At the BLYP level, intermetallic Ti₂CuAl (space group #38) (in the Sc₂CuAl lattice) shows an electronic density of states near the Fermi level (within about 0.2 eV) of 1.504 states/eV per atom and a Fermi velocity averaged over the Fermi surface of 1.790 10⁵ m/s.

At the r2SCAN+rVV10 level, Hg2Ge2Sb3As (space group C2) shows an electronic density of states near the Fermi level (within about 0.2 eV) of 0.038 states/eV per atom.

At the SG4 level, Sc3Pd2Au (space group P4/mmm) shows an electronic density of states near the Fermi level (within about 0.2 eV) of 0.733 states/eV per atom.

At the HSE06 hybrid DFT level, Ge₃STe₅ (space group #156) (remark: doubtful) shows an electronic density of states near the Fermi level (within about 0.2 eV) of 0.387 states/eV per atom.

At the DFT-LDA level, intermetallic CaRuZn₂ (space group #123) shows an electronic density of states near the Fermi level (within about 0.2 eV) of 0.515 states/eV per atom and a Fermi velocity averaged over the Fermi surface of 3.001 10⁵ m/s.

At the HSE06 hybrid DFT level, titanium vanadium ruthenium nitride (TiV₂RuN₄) (space group #164) shows an electronic density of states near the Fermi level (within about 0.2 eV) of 0.289 states/eV per atom.

At the r2SCAN meta-GGA level, HgScAu2Si2 (space group P-6m2) (+3% biaxial strain in the (0001) plane) shows an electronic density of states near the Fermi level (within about 0.2 eV) of 0.298 states/eV per atom, a ΔE vs. the undeformed cell of 18.04 meV atom⁻¹ and a mean in-plane stress σ∥ (positive = tensile) of 4.919 GPa.

At the BEEF-vdW level, Bi3Sb2S (space group P-3m1) shows an electronic density of states near the Fermi level (within about 0.2 eV) of 0.647 states/eV per atom.